Simulation summary

CdSb2 (Pna21, #33) by r2SCAN -> density 5.472 g/cm³, mean distance to the nearest neighbour 2.809 Å, lattice constant a 11.20 Å, lattice constant b 6.227 Å, lattice constant c 6.193 Å, mean distance from the Sb site to its 2 nearest neighbours 2.814 Å
V2MoCr (Fm-3m), +1.5% uniaxial strain along [110] by r2SCAN -> density 7.810 g/cm³, mean distance to the nearest neighbour 2.561 Å, shortest distance from V to its first shell of neighbours 2.559 Å, longest distance from V to its first shell of neighbours 2.609 Å
Ti2IrB2 (P4/mbm) by r2SCAN -> density 9.284 g/cm³, mean distance to the nearest neighbour 2.145 Å, lattice constant a 5.720 Å, lattice constant c 3.385 Å, mean distance from the Ir site to its 12 nearest neighbours 2.573 Å
PtRb2 (Fm-3m, #225) by HSE06 -> density 4.787 g/cm³, mean distance to the nearest neighbour 3.455 Å, lattice constant a 7.978 Å, mean distance from the Rb site to its 4 nearest neighbours 3.455 Å
Ag2Br5ClHf (Cm, #8) by HSE06+D3 -> density 5.144 g/cm³, mean distance to the nearest neighbour 2.621 Å, lattice constant a 6.883 Å, lattice constant b 12.21 Å, lattice constant c 6.371 Å, β of the conventional cell 91.48 °
As2BrCClSr2 (Cm, #8) by HSE06 -> density 3.590 g/cm³, mean distance to the nearest neighbour 2.441 Å, lattice constant a 8.938 Å, lattice constant b 5.454 Å, lattice constant c 8.958 Å, β of the conventional cell 106.5 °
SnGeHgO2Cl2 (Cm) by PBEsol -> density 5.827 g/cm³, β of the conventional cell 128.1 °
BiBr4S4Sb3 (P1, #1) by r2SCAN+D3(BJ) -> density 5.163 g/cm³, mean distance to the nearest neighbour 2.656 Å, lattice constant a 6.353 Å, lattice constant b 7.227 Å, lattice constant c 7.917 Å, mean distance from Sb to its 5 nearest neighbours 2.752 Å
Sr2MgAs2 (Cmc21) by r2SCAN -> density 4.020 g/cm³, mean distance to the nearest neighbour 2.847 Å, lattice constant a 4.447 Å, lattice constant b 16.83 Å, lattice constant c 7.716 Å, mean distance from As to its 2 nearest neighbours 2.728 Å
NbMoRhAl (P4mm) by r2SCAN -> density 8.583 g/cm³, mean distance to the nearest neighbour 2.680 Å, lattice constant a 3.178 Å, lattice constant c 6.105 Å, mean distance from the Mo site to its 13 nearest neighbours 2.869 Å
Co2NbSi2Ta (P-4m2, #115) by HSE06 -> density 8.607 g/cm³, mean distance to the nearest neighbour 2.411 Å, mean distance from Nb to its 4 nearest neighbours 2.410 Å, mean distance from Ta to its 4 nearest neighbours 2.414 Å
In2Ni2SbSn (P-4m2, #115) by PBEsol -> density 8.286 g/cm³, mean distance to the nearest neighbour 2.661 Å, lattice constant a 4.372 Å, lattice constant c 6.160 Å, mean distance from the Ni site to its 8 nearest neighbours 2.674 Å